First-principles data

| Compound | Symmetry | measured | Method | Result |
|---|---|---|---|---|
| orthorhombic Al2BeO4 | Pnma | band gap 9.0 eV (approximate value) | HSE06 | theoretical lowest direct bandgap 8.33 eV |
| monoclinic Br2Se2Ta | C2/m | - | r2SCAN+D4 | bulk modulus B0 25 GPa |
| tetragonal Al2NbTa | I4/mmm | - | r2SCAN | net magnetic moment μ 0.00 μB per atom |
| Ca3CuAu6Ge4 | Imm2 | - | r2SCAN | formation energy -0.51 eV/atom |